Simulation summary

formula & symmetry & system & theory & remark & result \\
\hline
SiMe2Cl2 adsorbed on α-quartz SiO2(0001) with 9.7 geminal silanols per nm² & - & coverage 0.70 per nm², intact & RPBE-D3//r2SCAN+rVV10 & the same calculation in r2SCAN+rVV10 missed its lab check & energy of adsorption, negative when adsorption is favorable -0.33 eV \\
a-InGaZnO$_{4}$ cooled at a rate of 3 × 10¹² K/s & - & O atom (bonded to 1 In, 2 Ga and 1 Zn; 2.79 Å from the defect) at interstitial H (charge +1; as a hydroxyl; nearest metals Ga at 2.5 Å, Zn at 2.7 Å, Zn at 2.7 Å, In at 2.8 Å and Zn at 2.8 Å) & HSE06 on r2SCAN geometries & such values missed their lab check; a learned potential made the glass & ¹⁷O quadrupolar coupling constant C_Q -1.76 MHz \\
reaction Ru(cymene)(chd)* + O* → Ru(cyclo[C(CH(CH3)2)CHCHC(CH2)CHCH])(chd)* + OH* on Ru(0001) & - & chd: 1,3-cyclohexadiene, cymene: p-cymene & rev-vdW-DF2 & this method missed its lab check & activation energy relative to the separately adsorbed reactants 1.37 eV \\
monoclinic HfO$_{2}$ & #14 & P dopant on a Hf site, charge 0, spin 1/2, about C1 symmetry, nucleus: O with 1 P at 1.57 Å and 2 Hf at 2.21 to 2.29 Å, 1.57 Å from the atom with the most spin & HSE06 & this charge is never the stable one & isotropic ¹⁷O hyperfine constant A$_{iso}$ -46.8 MHz; anisotropic ¹⁷O hyperfine coupling constant b (A∥ = a + 2b) -15.1 MHz; ¹⁷O quadrupole coupling constant -6.04 MHz; quadrupole asymmetry parameter 0.33; net spin within the atom's Voronoi cell 0.082 electrons; local s-channel spin population (PAW-sphere projection) 0.006 electrons \\
alpha-Al$_{2}$O$_{3}$ & - & defect pair of a Si dopant on an Al site and interstitial H, charge -1, spin 1/2, about C3 symmetry, nucleus: Al with 6 O at 1.88 to 1.96 Å, 3.1 Å from the atom with the most spin & HSE06 & - & ²⁷Al quadrupolar coupling constant 2.13 MHz; quadrupole asymmetry parameter 0.00; net spin within the atom's Voronoi cell 0.000 electrons; local s-channel spin population (PAW-sphere projection) -0.001 electrons; N$_{p}$↑ − N$_{p}$↓ in the atom's PAW sphere -0.001 electrons; d-projected spin magnetization within the atom's PAW sphere -0.001 electrons \\
surface reaction Si$_{2}$H$_{6}$_ads → SiH$_{3}$SiH$_{2}$_ads + H_ads on Mo(110) with 1.7 × 10¹⁴ cm⁻² of preadsorbed (CH$_{3}$)$_{3}$CN & - & simulation cell of 1.75 nm² in the surface plane & RPBE//rev-vdW-DF2 & the saddle is mainly another motion than the bond's breaking & reverse reaction barrier with respect to separately adsorbed products 2.93 eV; saddle-point energy with respect to the gaseous reactant 0.59 eV \\